DFT results

Sr- and Ta-codoped o-ZrO$_2$ (Pca2₁), Sr at 3.12% and Ta at 6.25% of the cation sublattice, stress-free, Zr$_{29}$Ta$_2$SrO$_{64}$ SQS supercell, one configuration | LDA (remark: not checked against measurements) | polycrystalline bulk modulus in the Hill approximation: 217 GPa | Hill-averaged shear modulus: 106 GPa